First-principles data

NiAl(110) (clean surface), surface Al atom (bonded to 6 Ni and 4 Al, and to O of the adsorbate; 0.1 Å above the adsorbate-free surface's top heavy atom; one of 2 alike) beside intact adsorbed O3, adsorbate coverage of 1.08 per nm²
functional: r2SCAN+rVV10
remark: at best metastable, as a reacted form is lower
min. Al-Ni bond distance: 2.46 Å
max. Al-Ni bond distance: 2.65 Å
minimum bond distance r_min(Al–Al): 2.88 Å
maximum bond distance r_max(Al–Al): 2.99 Å
distance from surface Al to the bonded O atom of the adsorbate: 1.87 Å